formula	space group	case	expt.	functional	result
cadmium monoxide	Fm-3m, no. 225	+2.4% isotropic strain within the (001) plane	unstrained CdO (rock-salt, Fm-3m): density = 8.2 g/cm³	DFT (r2SCAN)	theoretical density 7.987 g cm⁻³; mean distance to the closest neighbouring atom 2.299 Å; shortest O–neighbor distance in the first coordination shell 2.299 Å; maximum first-shell bond length around oxygen 2.409 Å; ε⊥ (normal to the (001) plane) -2.282 %
BeMg3Te4	P-43m, no. 215	-	-	DFT (r2SCAN)	theoretical density 3.998 g cm⁻³; mean distance to the closest neighbouring atom 2.612 Å; unit-cell edge length a 6.266 Å; average distance between Be and its 4 nearest neighbours 2.505 Å; average distance between Mg and its 4 nearest neighbours 2.790 Å
NiTi2W	P4/mmm, no. 123	-	-	DFT (r2SCAN)	theoretical density 9.560 g cm⁻³; mean distance to the closest neighbouring atom 2.665 Å; unit-cell edge length a 3.115 Å; c lattice constant 6.056 Å; average of the 14 shortest interatomic distances from the Ni site 2.841 Å
AlIrZr	P63/mmc, no. 194	-	-	DFT (r2SCAN)	theoretical density 9.914 g cm⁻³; mean distance to the closest neighbouring atom 2.715 Å; unit-cell edge length a 4.650 Å; c lattice constant 5.553 Å; average of the 11 shortest interatomic distances from the Ir site 2.886 Å